Q: What does r2SCAN+U give for Tl₃CuCd₂F₉ (space group C2/m, #12)?
A: The magnetic moment is 0.00 μB/atom.

Q: What does DFT-r2SCAN give for Pd₅AgSi (space group P4/mmm, #123)?
A: The states at the Fermi level per eV per atom of its element (Pd 4d) is 0.25, the states at the Fermi level per eV per atom of its element (Ag 4d) is 0.12 and the states at the Fermi level per eV per atom of its element (Si 3p) is 0.31.

Task: estimate the r2SCAN shifted to the HSE06 gap result for BaYGe4N7 (space group P63mc).
Answer: refractive index at 589 nm (across c) 2.32 and refractive index at 589 nm (along c) 2.34

Task: estimate the r2SCAN shifted to the HSE06 gap with spin–orbit coupling result for Na3BiO(OH)4·2H2O (space group P-1).
Answer: refractive index at long wavelengths 1.69, electronic permittivity 2.87, refractive index at 589 nm 1.72, birefringence at long wavelengths 0.066, birefringence at 589 nm 0.079 and Abbe number 31